Simulation summary

1. ordered Mg<sub>0.75</sub>Zn<sub>0.25</sub>Te [P-43m]: PBEsol+D3 (remark: doubtful: it includes the strain energy of another functional's geometry) mixing energy relative to ZnTe and MgTe in the F-43m structure 15.20 meV atom⁻¹